Compound & Space group & Functional & Result \\
\hline
NaGaTe2 & I4/mcm, #140 & DD-r²SCANH with spin-orbit coupling & DD-r²SCANH direct–fundamental gap difference Eg,dir − Eg 0.27 eV \\
Sn3As2 & R-3m, #166 & r²SCAN+rVV10 & calculated VBM–CBM gap 0.00 eV \\
Sr4Bi6O19 & I23, #197 & HSE06 & net spin moment 0.00 μB per atom \\
CaY2Se4 & I-42d, #122 & r²SCAN+rVV10 & G 34 GPa; elastic modulus 86 GPa \\